We ran r2SCAN+rVV10 on the reaction CH2* → CH* + H* (decomposition of an adsorbed fragment; the group's H moves to a surface Ge atom that is two bonds from its site) bridging the two atoms of one dimer (Ge and Ge) on clean Si(001)-2×1 apart from a top layer of Ge (slab area 2.36 nm² per cell) and found that its TS bond length of the new H-Ge bond is 1.64 Å, its TS bond length of the scissile C-H bond is 2.10 Å and its saddle-point imaginary-mode frequency (lower bound) is 760 cm^-1.